{"formula": "Zr₆AlSe₂", "sg": "Pnnm, no. 58", "xc": "DFT (r2SCAN)", "mean Zr Bader volume [Å3]": 19.2, "mean Al Bader volume [Å3]": 23.8, "mean Se Bader volume [Å3]": 24.4}
{"formula": "PaRhIn5", "sg": "P4/mmm", "xc": "DFT (r2SCAN)", "mean Pa Bader volume [Å3]": 23.7, "mean Rh Bader volume [Å3]": 21.4, "mean In Bader volume [Å3]": 23.3}
{"formula": "Ti4CO5", "sg": "C2/m", "xc": "r²SCAN+U", "mean Ti Bader volume [Å3]": 7.6, "mean C Bader volume [Å3]": 12.2, "mean O Bader volume [Å3]": 13.4}
{"formula": "Pr₂MoTe₄O₁₄", "sg": "P1̄, no. 2", "xc": "DFT (r2SCAN)", "mean Pr Bader volume [Å3]": 16.6, "mean Mo Bader volume [Å3]": 11.3, "mean Te Bader volume [Å3]": 19.8, "mean O Bader volume [Å3]": 15.7}
{"formula": "Ce₈C₄O₃", "sg": "C2/m, no. 12", "xc": "DFT (r2SCAN)", "mean Ce Bader volume [Å3]": 20.5, "mean C Bader volume [Å3]": 16.4, "mean O Bader volume [Å3]": 13.0}
{"formula": "C₉H₁₅NO₃", "sg": "P2₁, no. 4", "xc": "r²SCAN+rVV10", "mean C Bader volume [Å3]": 7.8, "mean H Bader volume [Å3]": 6.4, "mean O Bader volume [Å3]": 14.8, "mean N Bader volume [Å3]": 15.8}
{"formula": "Tl₂(SeH)I", "sg": "P2₁/m, no. 11", "xc": "r²SCAN+rVV10", "mean Tl Bader volume [Å3]": 30.6, "mean H Bader volume [Å3]": 6.7, "mean Se Bader volume [Å3]": 31.9, "mean I Bader volume [Å3]": 45.9}
{"formula": "AgZnNiF6", "sg": "C2/c", "xc": "r²SCAN+U", "mean Ag Bader volume [Å3]": 15.7, "mean Zn Bader volume [Å3]": 8.6, "mean Ni Bader volume [Å3]": 8.6, "mean F Bader volume [Å3]": 13.4}